Calculated properties

| compound | symmetry | system | theory | surface energy [J/m²] |
|---|---|---|---|---|
| tetragonal Ca2Au2Pb | P4/mbm, #127 | (1 0 0) slab, 11.9 Å thick layer | DFT-LDA | 1.16 |
| HfNb2VC4 | R3m | (11-20) surface, 6.3 Å film | PET-MAD-S 1.6 (machine-learned potential) | 3.37 |
| HfSnO4 | Cmmm | (100) surface, 16.9 Å film | GGA-PBEsol | 1.08 |
| Na2TaNbO6 | R-3 | (11-20) surface, 5.5 Å film | PET-OMat-S (machine-learned potential) | 0.68 |
| WMo5 | P2/m | (100) surface, 8.2 Å film | GGA-PBEsol | 3.43 |
| hexagonal MoRu3 | P6_3/mmc, #194 | (0001) slab, 12.9 Å thick layer | DFT-LDA | 2.93 |
| HgS | P63mc | (10-10) surface, 11.0 Å film | GGA-PBE | 0.18 |
| orthorhombic Cu2InAl3 | Fmm2, #42 | (1 1 0) slab, 6.5 Å thick layer | GGA-PBEsol | 1.06 |